Computed values

## strontium mononitride (SrN) (C2/m)
HSE06 results
calculated E_g^dir: 1.14 eV

## Cu5ScS4 (Pm)
DD-r2SCANH with spin-orbit coupling results
E_g^dir − E_g (DD-r2SCANH): 0.11 eV

## Ti3Mn3BP2 (P-62m), no spin
r2SCAN results
ρ: 6.09 g/cm^3
cohesive energy per atom: 4.95 eV atom⁻¹
DOS at the Fermi level: 0.13 per eV per atom

## LaFeTeO6 (P312)
r2SCAN+U results
site magnetic moment (max.): 4.02 μB
magnetization: 0.00 T
E(lowest non-FM order) − E(FM): -2 meV per magnetic atom

## TaNbC2 (I41/amd)
r2SCAN results
atomic volume: 11.2 Å³ per atom

## Ir2PdSi (I4/mcm)
PBE results
atomic volume: 14.2 Å³ per atom

## BiFe2F3 (C2)
r2SCAN+U results
ρ: 6.40 g/cm^3
decomposition energy (negative if stable): 515 meV atom⁻¹

## CuFeF6 (P42nm), element: Li
r2SCAN results
mean potential for lithium intercalation: 5.29 V
Li insertion capacity: 112 mAh/g